First-principles data

PtNi2Cu3 (space group Cm, monoclinic), (010) face, 6.5 Å film
functional: DFT (PBEsol)
workfunction: 4.70 eV

CuHfP2 (space group P4/nmm, tetragonal), substitutional zinc on the copper site, 1 in 8
functional: DFT (PBEsol)
average DOS within approximately ±0.4 eV of the Fermi level: 0.305 states/eV per atom

La2Cu2GeSn (space group P-6m2, hexagonal), substitutional arsenic on the germanium site, 1 in 4
functional: TM
average DOS within approximately ±0.4 eV of the Fermi level: 0.605 states/eV per atom

Fe5Co3 (space group Im-3m, cubic)
functional: DFT (LDA)
net spin moment: 2.23 μB/atom

Au2SiSb5Se6 (space group Cm, monoclinic), far pair
functional: hybrid DFT (HSE06)
average DOS within approximately ±0.4 eV of the Fermi level: 0.254 states/eV per atom

Zn4SSe3 (space group P-4m2, tetragonal), substitutional copper on the zinc site (next to 4 Se), 1 in 16
functional: DFT (LDA)
calculated maximum gap around the Fermi energy: 0.959 eV
calculated occupied-unoccupied gap: 0.000 eV

MgCd3HgSeTe4 (space group P1, triclinic)
functional: PET-OMat-S+D3(BJ) (machine-learned potential)
formation energy per atom: -0.43 eV/atom

IrPdSi2 (space group Pmc21, orthorhombic), (010) face, 18.2 Å film
functional: r2SCAN+SOC
workfunction: 4.32 eV

NdRh2P2 (space group P4/nmm), (100) surface, 4.1 Å film
functional: DFT (PBEsol)
average DOS within approximately ±0.2 eV of the Fermi level: 1.845 states/eV per atom
spin polarization near the Fermi level: 48.24 %
largest local spin magnetic moment μ_spin: 3.096 μB

Pd5Au2Cu (space group Pbam)
functional: DFT (r2SCAN)
cell length a: 5.579 Å
lattice constant b: 11.15 Å
lattice parameter c: 3.902 Å

ZnInAsSe (space group R3m, rhombohedral), substitutional cadmium on the zinc site, 1 in 7
functional: DFT (r2SCAN)
ΔE_sub: 0.00 eV

RuNbO4 (space group R-3m, rhombohedral), neutral vacant niobium site, 24-atom cell, from the pure elements
functional: PET-MAD-S 1.6 (machine-learned potential)
defect formation enthalpy ΔHf: 6.01 eV

Ag2Al2S2TeSe (space group P1, triclinic)
functional: DFT (r2SCAN)
mh* (harmonic average over directions): 0.486 mₑ
Hill shear modulus: 18.92 GPa
VRH Young's modulus: 51.26 GPa
mixing energy relative to AgAlSTe and AgAlSSe in the Cc structure: 4.154 meV per atom
VRH Poisson's ratio: 0.354
polycrystalline longitudinal sound velocity: 4.251 km/s

Nb2CN (space group P63/mmc, hexagonal)
functional: DFT (r2SCAN)
cell length a: 3.123 Å
lattice parameter c: 10.62 Å

HfPTe (space group Immm)
functional: DFT (PBEsol)
remark: without LO-TO splitting
top zone-centre optical mode: 411 cm^-1

Al3B2P4As (space group Cm, monoclinic)
functional: PET-MAD-S 1.6 (machine-learned potential)
formation energy per atom: -0.38 eV/atom

HfTiCu3 (space group P4/nmm), (100) surface, 4.8 Å film
functional: MACE-MPA-0 (machine-learned potential)
E_surf: 1.79 J/m^2

CaPb2Br6, substitutional selenium on the bromine site (next to 3 Pb) in a sheet, 1 in 18
functional: DFT (LDA)
ionization energy: 6.62 eV

Al3BAs3P (space group Cm, monoclinic)
functional: DFT (PBEsol)
bulk modulus K: 86 GPa

Li2HfF6 (space group P-31m, trigonal), neutral nitrogen interstitial, 27-atom cell, from the pure elements
functional: DFT (r2SCAN)
defect formation enthalpy ΔHf: 6.24 eV

CaSn3Se4 (space group Pm-3m)
functional: PET-MAD-S 1.6 (machine-learned potential)
elastic-constant Debye temperature TD: 245.6 K

Rb4Al2InGa3 (space group Cm, monoclinic)
functional: hybrid DFT (HSE06)
average nearest-neighbor distance around Al (CN = 4): 2.667 Å
average nearest-neighbor distance around Ga (CN = 4): 2.770 Å

Mg4IrPdIn2 (space group P-6m2), neutral Ir vacancy, 32-atom cell, from the pure elements
functional: SG4
remark: doubtful: it includes the strain energy of another functional's geometry
defect formation enthalpy ΔHf: 1.50 eV

Co4Ni (space group Immm)
functional: MEAM (force field)
Hill shear modulus: 88.57 GPa
VRH Young's modulus: 231.6 GPa
VRH Poisson's ratio: 0.307
polycrystalline longitudinal sound velocity: 5.993 km/s
transverse acoustic velocity vT in polycrystalline form: 3.160 km/s
elastic-constant Debye temperature TD: 472.6 K